Task: estimate the PBEsol ΔSCF on r2SCAN geometries result for a Ta atom (bonded to 1 C at 1.95 Å and 4 N at 2.05 to 2.70 Å; bonded to the added C; 0.3 Å outside the electrode's outer plane) at C on O's site (2.2 Å into the monoclinic HfO2(001) from the electrode's outer plane) in a stack of monoclinic-phase HfO2(001) capacitor with TaN(001) electrodes (remark: atoms' shifts narrowly missed their lab check; one small model of the interface; the stack has a lower, rebuilt form).
Answer: Ta 4f XPS binding energy difference (solid vs. Fermi level minus gas-phase TaF5 vs. vacuum level) -11.69 eV, Ta 4f XPS chemical shift from the mean line of the electrode interior in the defect-free stack -0.19 eV, initial-state (IS) core-level shift ΔEIS of Ta 4f, with the mean binding energy inside the electrode of the defect-free system taken as zero -0.38 eV and final-state (FS) part of the tantalum 4f photoemission shift from the average line inside the electrode before the defect is introduced 0.19 eV